First-principles data

optB88-vdW//rev-vdW-DF2 run on CH3C* ⟶ CH2C* + H* dissociation on the mixed Ru/Si-terminated (110) facet of RuSi (CsCl type) (remark: the same calculation in rev-vdW-DF2 missed its lab check) finished: reaction barrier measured from the adsorbed reactant = 0.54 eV